Simulation summary

CHCHNH2/CoSi2(110) with mixed Co/Si termination | rev-vdW-DF2 | shortest bond from adsorbate C to surface Si: 1.87 Å | shortest bond from adsorbate C to surface Co: 2.02 Å | shortest bond from adsorbate N to surface Si: 1.97 Å | C-H bond length within the adsorbate: 1.09 Å | C-C bond length within the adsorbate: 1.42 Å | C-N bond length within the adsorbate: 1.50 Å